DFT results

| crystal | space group | case | functional | 1D u<sub>rms</sub>(Sb) at 298 K (r2SCAN+rVV10) [Å] |
|---|---|---|---|---|
| orthorhombic TcRhSb<sub>2</sub> | Pmn2<sub>1</sub> | element: Sb | r2SCAN+rVV10, harmonic | 0.063 |